compound, symmetry, case, theory, remark, result
Al4HfZrC5, R3m, "point defect Hf_Al^0 (site 1 of 4), simulation box of 33 atoms", LDA, -, mean density of states in a window of roughly ±0.4 eV centred on EF 0.141 states/eV per atom
(110)-oriented AuCuAl4 surface, Cmme, 11.0 Å slab, LDA, doubtful, DOS at the Fermi level 0.296 states/eV per atom